Relaxed structures from a DFT study of the gas-phase ligand exchange Ta(C2H5)(CH3)3Cl + Zn(C2H5)2 → Ta(C2H5)2(CH3)3 + Zn(C2H5)Cl

They can include metastable forms and fragments. Learned potentials proposed many of the starting structures.

A free molecule (5 C, 1 Cl, 14 H and 1 Ta atoms, singlet), relaxed in ωB97X-D3(BJ):
21
pbc="F F F"
Ta 0.095 0.123 0.677
C 0.88 -1.424 -0.594
H 0.072 -2.09 -0.938
H 1.579 -2.033 0.007
C 1.608 -0.78 -1.781
H 2.413 -0.108 -1.443
H 0.919 -0.191 -2.408
H 2.072 -1.536 -2.435
C -1.658 -0.014 -0.62
H -1.436 0.176 -1.684
H -2.43 0.712 -0.308
H -2.101 -1.024 -0.549
C -1.045 -0.424 2.392
H -1.926 0.234 2.495
H -1.404 -1.463 2.284
H -0.441 -0.354 3.311
C 0.131 2.188 0.083
H 0.807 2.775 0.723
H -0.879 2.627 0.126
H 0.489 2.264 -0.959
Cl 2.256 0.342 1.62

A free molecule (7 C, 19 H and 1 Ta atoms, singlet), relaxed in ωB97X-D3(BJ):
27
pbc="F F F"
Ta -0.346 0.059 0.103
C 0.979 1.142 1.431
H 0.519 2.022 1.9
H 1.501 0.555 2.198
C 1.865 1.518 0.244
H 2.892 1.134 0.316
H 1.893 2.6 0.047
H 1.498 1.094 -0.737
C 1.24 -1.448 0.1
H 2.242 -1.108 0.392
H 1.005 -2.364 0.656
C 1.106 -1.611 -1.413
H 2.006 -1.303 -1.966
H 0.821 -2.624 -1.729
H 0.289 -0.966 -1.852
C -1.589 -1.742 0.165
H -2.597 -1.464 -0.192
H -1.227 -2.572 -0.463
H -1.703 -2.119 1.195
C -0.907 1.28 -1.607
H -0.983 2.311 -1.208
H -1.934 0.977 -1.886
H -0.301 1.323 -2.525
C -1.865 0.724 1.514
H -1.824 1.825 1.6
H -1.696 0.311 2.523
H -2.884 0.446 1.197

The reactants' complex (9 C, 1 Cl, 24 H, 1 Ta and 1 Zn atoms, singlet), relaxed in ωB97X-D3(BJ):
36
pbc="F F F"
Ta -1.204 -0.814 -0.158
C -2.936 -0.547 1.076
H -3.576 0.247 0.659
H -3.54 -1.463 1.164
C -2.355 -0.125 2.434
H -1.676 0.741 2.342
H -3.146 0.173 3.141
H -1.788 -0.943 2.909
C -1.442 -1.453 -2.18
H -0.808 -2.317 -2.434
H -2.501 -1.762 -2.278
H -1.248 -0.64 -2.897
C -1.358 -2.915 0.389
H -2.25 -3.398 -0.046
H -1.397 -3.058 1.483
H -0.468 -3.454 0.013
C 0.704 -0.775 0.821
H 1.016 0.25 1.081
H 0.643 -1.345 1.763
H 1.479 -1.236 0.187
Cl -1.326 1.52 -0.698
Zn 1.516 1.761 -0.93
C 1.794 0.373 -2.297
H 1.583 0.816 -3.288
H 1.047 -0.433 -2.193
C 3.203 -0.239 -2.291
H 3.341 -1.002 -3.079
H 3.982 0.526 -2.447
H 3.434 -0.728 -1.328
C 1.606 3.223 0.377
H 1.012 4.056 -0.042
H 2.644 3.599 0.427
C 1.105 2.905 1.794
H 1.111 3.792 2.452
H 0.07 2.523 1.783
H 1.729 2.141 2.289
